amorphous bismuth tantalum zirconium oxide (Ta/(Bi+Ta+Zr) = 0.34, Zr/(Bi+Ta+Zr) = 0.16)
functional: r²SCAN+rVV10
remark: a learned potential made the glass
mass density (ρ): 7.942 g/cm3
modulus of elasticity in tension: 68.7 GPa
mean cation coordination number: 5.81
mean nearest-neighbour bond distance: 2.178 angstrom
energy of formation from the elements: -2.42 eV/atom

amorphous zinc germanium tungsten silicon oxide (Ge/(Zn+Ge+W+Si) = 0.29, W/(Zn+Ge+W+Si) = 0.16, Si/(Zn+Ge+W+Si) = 0.05)
functional: r²SCAN with HSE06's shift
remark: a learned potential made the glass
calculated Tauc gap: 4.05 eV
refractive index n at λ = 633 nm: 1.846